Computed values

Q: What does HISS+SOC give for orthorhombic SrCa2As2P (space group No. 38)?
A: The mixing energy relative to Ca3As2P and Sr3As2P in the P-62m structure is 9.519 meV atom⁻¹.